Calculated properties

| Crystal | Symmetry | Case | Method | Remark | Result |
|---|---|---|---|---|---|
| ordered Mg0.25Zn0.125Cd0.625O | Pm | - | WC | - | formation energy referenced to the Pm phases of MgZn3O4 and MgCd3O4 8.713 meV atom⁻¹ |
| PbSnSSe (11-20) | R3m | 8.5-Å-thick slab | DFT (r2SCAN) | - | calculated lowest direct bandgap 1.393 eV |
| LaLu3O4Cl4 | I4mm | - | DFT (PBE) | doubtful | density 6.191 g/cm³; lattice parameter along the a axis 5.427 angstrom; unit cell dimension c 15.84 angstrom; mean La–neighbor distance (4 nearest neighbors) 2.380 angstrom |
| Li2ScBiS4 | C2/m | (010) surface, 9.5 Å film | DFT (PBE) | - | electron affinity χ 3.93 eV |
| Ge3CSi4O16 | C2 | - | DFT (PBE) | - | electron effective mass m* 0.59 m0 |
| IrRhAl2 (110) | P4/mmm | 6.3-Å-thick slab | optB88-vdW | - | DOS near EF (about ±0.2 eV) 0.466 states/eV per atom |
| SnPt2S6 | P-31m | sheet, number of layers: 2 | rVV10 | - | calculated lowest direct bandgap 1.597 eV |
| ordered Mg0.5Zn0.5SiO3 | R3 | - | RPBE | doubtful | hole effective mass (harmonic mean over directions) 2.428 m0 |